Simulation summary

1. HfAuAl [F-43m]: PBEsol0 calculated band gap 1.65 eV